First-principles data

We ran r2SCAN+rVV10 on Sr3CrAs3 in Cmce and found that its number of 3d electrons per chromium atom in filled states is 4.9, its occupied Cr 3d band centre relative to the VBM is -2.08 eV, its number of 4s electrons per arsenic atom in filled states is 1.7, its occupied As 4s band centre relative to the VBM is -10.05 eV, its number of 4p electrons per arsenic atom in filled states is 4.6 and its occupied As 4p band centre relative to the VBM is -1.93 eV.
When As1 Sb1 Sr2 Zn1 in No. 36 is calculated with r2SCAN+rVV10, the number of 4s electrons per arsenic atom in filled states is 1.8, the occupied As 4s band centre relative to the VBM is -10.46 eV, the number of 4p electrons per arsenic atom in filled states is 4.8 and the occupied As 4p band centre relative to the VBM is -2.07 eV.
We ran r²SCAN on Hf6 Rh1 Sb2 in No. 189 and found that its number of 5p electrons per antimony atom in filled states is 3.6 and its Sb 5p-band center vs. EF (occupied states) is -3.97 eV.
When Cu1 Sn1 Ti1 in No. 186 is calculated with r²SCAN, the number of 5p electrons per tin atom in filled states is 3.3 and the Sn 5p-band center vs. EF (occupied states) is -3.62 eV.
When Au1 Ni4 S8 in No. 216 is calculated with r²SCAN, the number of 3d electrons per nickel atom in filled states is 8.5, the Ni 3d-band center vs. EF (occupied states) is -3.27 eV, the number of 5d electrons per gold atom in filled states is 9.4, the Au 5d-band center vs. EF (occupied states) is -4.76 eV, the number of 3p electrons per sulfur atom in filled states is 4.5 and the S 3p-band center vs. EF (occupied states) is -4.19 eV.
When Ta2BP in P63/mmc is calculated with r²SCAN, the number of 5d electrons per tantalum atom in filled states is 4.0, the Ta 5d-band center vs. EF (occupied states) is -3.48 eV, the number of 2p electrons per boron atom in filled states is 2.6, the B 2p-band center vs. EF (occupied states) is -3.42 eV, the number of 3p electrons per phosphorus atom in filled states is 3.6 and the P 3p-band center vs. EF (occupied states) is -4.20 eV.
When Cl4 O2 Os1 Rb2 in No. 139 is calculated with r2SCAN+rVV10, the number of 3p electrons per chlorine atom in filled states is 5.5 and the occupied Cl 3p band centre relative to the VBM is -2.40 eV.
When Fe1 Ti6 Zn1 in No. 139 is calculated with r²SCAN, the number of 3d electrons per titanium atom in filled states is 3.0, the Ti 3d-band center vs. EF (occupied states) is -1.30 eV, the number of 3d electrons per iron atom in filled states is 6.9, the Fe 3d-band center vs. EF (occupied states) is -1.91 eV, the number of 3d electrons per zinc atom in filled states is 9.9 and the Zn 3d-band center vs. EF (occupied states) is -7.49 eV.